Computed values

AuZn on 3C-SiC(110); r²SCAN; interfacial energy per unit area (γ_int) 1.74 J m-2
Pt(111) on BaZnOS(010); r2SCAN+rVV10 with HSE06 band edges (remark: this method failed a lab check: a barrier's change between two metals on one substrate); Schottky barrier Φn 1.49 eV; Schottky barrier Φp 1.89 eV
4H-SiC channel with an a-Sm0.6Ga0.4O1.5 dielectric; r2SCAN with hybrid band edges (remark: a learned potential made the glass; 4f levels left out); valence-edge offset (barrier for holes) 2.474 eV
Pm-3m VIr3(100) on F-43m CdS(100); r2SCAN+rVV10 (remark: this method failed a lab check: work of separation); work of separation (WoS) 3.05 J m-2
MgGeAs2(001) grown on Ba2In2O5(100); r2SCAN+rVV10; minimum interfacial distance 1.79 Å
Pt3Sn(111) in contact with CdF2(111) (fluorite structure); r2SCAN+rVV10; interface spacing 2.32 Å
Al(100) grown on WP2(010); r2SCAN+rVV10; work of separation (WoS) 1.67 J m-2; minimum interfacial distance 2.35 Å; contact potential Vc -0.75 eV
Fd-3m Si(111) on Pnnm OsSb2(010); r2SCAN+rVV10 with HSE06 band edges; valence band offset of Si with respect to OsSb2 0.16 eV; conduction band offset of Si with respect to OsSb2 0.39 eV
the interface of NiAl(001) on GaAs(001); HSE (remark: an idealized interface; the same calculation in r2SCAN failed its lab check on Si and Ge); ΦBn 0.73 eV; barrier height for hole injection from the contact 0.62 eV
HgMgS (18.75% Hg)/HgZnSe (18.75% Hg) on a (001) GaAs substrate; HSE06+SOC; conduction band offset of Hg0.1875Zn0.8125Se with respect to Hg0.1875Mg0.8125S -0.249 eV; valence band offset of Hg0.1875Mg0.8125S with respect to Hg0.1875Zn0.8125Se -1.287 eV; calculated energy gap of Hg0.1875Mg0.8125S 3.195 eV; calculated energy gap of Hg0.1875Zn0.8125Se 1.659 eV
Al(110) on InGa3N4(010) [wurtzite (11-20)]; r2SCAN+rVV10 with HSE06 band edges (remark: this method failed a lab check: a barrier's change between two metals on one substrate); Schottky barrier Φn 0.18 eV; Schottky barrier Φp 2.00 eV
ZnSe(100) grown on MgIn2S4(100); r2SCAN+rVV10; work of separation (WoS) 1.64 J m-2; minimum interfacial distance 2.31 Å; interface dipole potential step ΔV 0.44 eV